DFT results

cubic Co3Al [Fm-3m, no. 225], (110) face, 5.9 Å thick film
functional: DFT-HSE06
remark: doubtful
electron work function: 4.52 eV